Calculated properties

DSH run on CsLiMgS2 (space group C2/m), neutral S vacancy (5-fold site), 30-atom cell (remark: doubtful) finished: computed widest gap near the Fermi level = 3.092 eV